When Cu (Fm-3m) (in tension along [211], other stresses relaxed) is calculated with PBEsol (remark: the same calculation in r2SCAN missed its lab check; in r2SCAN an instability sets in before the peak), the ideal tensile strength (first peak of the true stress) is 15.4 GPa.